DFT results

Calculations on orthorhombic Ba₄RhO [Cmcm] with r2SCAN meta-GGA yield a color coordinate L* of 70, a CIELAB a* of -3, a b* of -1 and a chroma C* of 3.